First-principles data

RbNa3Li4O4 (Pm) by GGA-PBEsol (remark: doubtful: the cell and its end members may not have kept one structure) => ΔH_mix relative to RbLiO (Pnma) and NaLiO (Pnma) 40.41 meV per atom